[rev-vdW-DF2 on r2SCAN+rVV10 geometries] one Zr atom on a perfect, vacancy-free 1T-PtS2 ML sheet (freestanding) (remark: not checked against measurements; a trap on the path costs more to leave): ΔE‡ for passage through the sheet, relative to the landing site = 0.60 eV
[r2SCAN-D4//ωB97X-D3(BJ)] gas-phase negative ion formation via e⁻ + VO2F → VO2⁻ + F (remark: not checked against measurements): thermodynamic threshold energy at 0 K = 3.88 eV
[HSE06 ΔSCF on r2SCAN geometries] quartz (SiO2) (#154), Li_{i}–B_{Si}, charge 0, atom: O with 1 B at 1.52 Å, 1 Si at 1.61 Å and 1 Li at 1.87 Å, 1.5 Å from the defect (remark: such values missed their lab check): change in oxygen 1s binding energy from its perfect-crystal value = -0.62 eV
[r²SCAN] amorphous InGaZnO_x (In/Ga/Zn molar ratio 4/2/3), O atom (neighbours Ga at 1.89 Å (which has 4 O), Ga at 2.11 Å (5 O), In at 2.16 Å (5 O), Zn at 2.17 Å (4 O); 1.68 Å from the defect) at an O vacancy (charge +2; the missing O was bonded to 1 In, 1 Ga and 1 Zn; nearest metals Zn at 2.0 Å, Ga at 2.5 Å, In at 2.5 Å, Zn at 3.2 Å and Ga at 3.6 Å) (remark: such values missed their lab check; a learned potential made the glass): oxygen-17 quadrupolar coupling C_Q = 2.76 MHz, asymmetry η_Q of the quadrupole coupling tensor = 0.51
[ωB97M-V//PBE0-D3(BJ)] gas-phase reaction TeH(NEtMe) → TeH(NHMe) + C2H4 (remark: not checked against measurements): ΔH‡ (298 K), one step = 275.9 kJ/mol, ΔG‡ (298 K, 1 bar), one step = 275 kJ/mol, ΔG‡ (500 K, 1 bar), one step = 275 kJ/mol, ΔG‡ (700 K, 1 bar), one step = 274 kJ/mol
[B3LYP-D4/C-PCM with 12 explicit outer waters] In(C2H3N3)(H2O)5³⁺ (aq), octahedral, singlet, ligand bound by 1 ring N, protonated at ring N; ligand, in any protonation state: 1,2,4-triazole (remark: a structure keeps a stray imaginary mode): avg. d(In–N_ring) = 2.218 Å, d_avg(In–OH₂) = 2.206 Å, total number of HBs donated to the outer solvating waters = 10, number of HOH···solute hydrogen bonds from the outer waters = 1
[r2SCAN+rVV10] a rearranged form of amorphous Si3N4 with NH2 and NH, after adsorbing 3.4 HF per nm², 1.16 nm² cell (remark: a rebuilt layer, which a real surface needn't reach; one patch of a glass that a learned potential made): mean net atomic charge (Bader) before modification, surface N that gains 1 added H neighbors = -2.12 e, avg. Bader partial charge, surface N carrying 1 added H, after modification = -1.71 e, mean interatomic distance, prior to modification, along the N–Si back bonds that stay intact, for surface N binding 1 added H = 1.742 Å, final mean length of surviving N–Si back bonds at surface N coordinated by 1 added H = 1.731 Å
[r2SCAN + T-matrix and Boltzmann transport] 4H-SiC, Pt_{C}, 1×10²⁰ cm⁻³ neutral defects on carbon k sites in 4H, averaged over crystal directions (remark: this method missed its lab check): lattice thermal conductivity at 300 K with defect scattering from the mass difference only = 131 W/m·K, κ_L (300 K, defect IFC perturbation only) = 224 W/m·K